Calculated properties

Compound, Symmetry, System, Method, Remark, Result
GeNbO4, Cmmm, -, GGA-PBE, -, elastic Debye temperature 671.1 K
Sc4InAlN6, Cm, -, GGA-PBEsol, -, hole mass (harmonic mean over directions) 0.608 m_e
Li3AuB4C4, P2/m, -, LDA, -, density of states within about 0.4 eV of the Fermi level 0.079 states/eV per atom
InGaAlP3, P3m1, -, LDA, -, lowest optical phonon at the zone centre (negative if imaginary) 57.70 cm⁻¹
NRu, P-62m, on the lattice of TaN, revPBE, -, density of states within about 0.2 eV of the Fermi level 1.072 states/eV per atom; spin polarisation near the Fermi level 5.56 %; largest spin moment on one atom 0.398 μB
C3O8W, C2, -, GGA-PBEsol, -, volume 9.2 Å³/atom
InO7ScZn4, P63/mmc, "+3% biaxial strain in the (0001) plane, other dimensions held", r²SCAN, -, mean distance to the nearest neighbour 2.018 Å; shortest distance from Zn to its first shell of neighbours 1.979 Å; longest distance from Zn to its first shell of neighbours 2.077 Å
GeLa2O7Si, Cm, -, MACE-MPA-0+D3(BJ) (machine-learned potential), without LO-TO splitting, top optical phonon 922 cm-1
Fe4ScTa, P63mc, -, PET-OMat-S (machine-learned potential), -, shear modulus (Hill average) 64.46 GPa; Young's modulus (Hill average) 159.1 GPa; elastic constant C11 185.6 GPa; elastic constant C12 50.11 GPa; elastic constant C13 52.63 GPa; elastic constant C33 219.6 GPa
A15 GaNb3, Pm-3n, -3% uniaxial strain along [001], GGA-PBE, -, "density of states within about 0.2 eV of the Fermi level 1.419 states/eV per atom; energy relative to the unstrained cell 8.805 meV/atom; uniaxial stress, positive in tension -6.344 GPa"
Al8As6PSb, Pmm2, -, PET-OMAD-S (machine-learned potential), without LO-TO splitting, top optical phonon 393 cm-1
Fe6NiPt, P4/mmm, "+1.5% uniaxial strain along [110], other dimensions held", GGA-PBEsol, -, net moment 2.14 μB/atom
Hf2O10Zr3, R-3m, at 6 GPa, GGA-PBEsol, -, hole mass (harmonic mean over directions) 0.702 m_e
CaF2, Fm-3m, -0.5% biaxial strain in the (001) plane, GGA-PBE, -, mean electron mass 0.55 m_e
N2WZr, Pmma, on the lattice of WMoN2, r²SCAN, -, density of states within about 0.2 eV of the Fermi level 0.237 states/eV per atom
BaHg3, Pm-3m, -, r²SCAN, doubtful, mean Fermi velocity 4.636 10⁵ m/s
Ge2Te5Y2, P-3m1, -, rev-vdW-DF2, -, lattice constant a 4.297 Å; lattice constant c 17.39 Å; density 5.738 g/cm³; mean distance to the nearest neighbour 2.990 Å; shortest distance from Y to its first shell of neighbours 2.966 Å; longest distance from Y to its first shell of neighbours 3.209 Å
β-LiPb, Pm-3m, -, PET-OMat-S (machine-learned potential), -, longitudinal speed of sound in a polycrystal 2.728 km/s; transverse speed of sound in a polycrystal 1.545 km/s; elastic Debye temperature 180.7 K
S2SeZn3, P3m1, +1.2% biaxial strain in the (0001) plane, PBEsol+D3, -, computed band gap 1.29 eV
Cl3CoCs, R-3m, on the lattice of CsMnCl3, WC, doubtful, density of states within about 0.4 eV of the Fermi level 0.565 states/eV per atom; spin polarisation near the Fermi level -87.55 %
AlGa3O6, Cm, -, r²SCAN+D3(BJ), doubtful: it includes the strain energy of another functional's geometry, energy of formation -2.37 eV/atom
Ba3O9SnZr2, P-3m1, -, rigid-ion Morse (force field), -, bulk modulus 170 GPa
AsH3Mg3, Pm-3m, -, GGA-PBE, -, volume 17.2 Å³/atom
CaIn10Rh2Zr, Pmmm, -2.4% uniaxial strain along [001], WC, -, density of states within about 0.4 eV of the Fermi level 0.416 states/eV per atom
AlAs2Ga2N, P3m1, -, r²SCAN+D3(BJ), -, volume 18.1 Å³/atom
GaInPSb, Pmm2, -, LDA, -, volume 26.5 Å³/atom
AlAs3In2, P-3m1, -, GGA-PBEsol, -, energy of formation -0.11 eV/atom
W3MoSe6Te2, P3m1, +0.75% biaxial strain in the (0001) plane, LDA, -, mean electron mass 0.55 m_e
BN4Sc3, R-3m, -, PET-MAD-S 1.6 (machine-learned potential), doubtful: the cell is unstable against strain in DFT, elastic constant C11 -411.5 GPa; elastic constant C12 928.2 GPa; elastic constant C13 118.1 GPa; elastic constant C33 463.1 GPa; elastic constant C44 -430.4 GPa
C4Hf3Ti3, P3m1, -, WC, -, volume 13.7 Å³/atom
MgPt3O6, Cmmm, -, GGA-PBEsol, -, density 10.55 g/cm³; mean distance to the nearest neighbour 2.006 Å; lattice constant a 7.065 Å; lattice constant b 9.875 Å; lattice constant c 3.183 Å; mean distance from the Mg site to its 8 nearest neighbours 2.275 Å
BiGaGe2S5, P3m1, -, SCAN, doubtful: it includes the strain energy of another functional's geometry, energy of formation -0.30 eV/atom